ZrSi2-type hafnium digermanide
functional: anisotropic Eliashberg theory in r2SCAN
anisotropic Migdal–Eliashberg critical temperature Tc calculated with r²SCAN: 0.0 K
observed: superconducting temperature = 2.2 K